First-principles data

r2SCAN+rVV10 predicts that a Co cluster of 6 atoms on the Si(111) surface, each top Si site bearing a single CH₃ (lowest form found, unreacted with the surface) (remark: this method missed its lab check; may include a change of the surface itself; an atom lies within the surface; the lowest form lies wholly beneath the top layer; a larger cell may hold a lower, longer shape) has an energy released per atom when isolated adatoms aggregate into the cluster (positive if exothermic) of 0.89 eV, a dissociation energy for loss of one atom as an isolated adatom of 2.08 eV, a binding energy per atom relative to free atoms (positive = bound) of 4.17 eV, a ΔE of fission into supported clusters of size 4 and 2 of 2.86 eV and a ΔE of fission into supported clusters of size 3 and 3 of 3.13 eV.
RPBE gives Sb4 cluster adsorbed on the bare theta-TaN(0001) surface with Ta termination (lowest form found, unreacted with the surface) (remark: the same calculation in r2SCAN+rVV10 missed its lab check; a much lower form may have been missed; a larger cell may hold a lower, longer shape; the heaped form may be barely stable, or a saddle) an energy released per atom when isolated adatoms aggregate into the cluster (positive if exothermic) of -0.17 eV, a dissociation energy for loss of one atom as an isolated adatom of -0.21 eV and a binding energy per atom relative to free atoms (positive = bound) of 4.22 eV.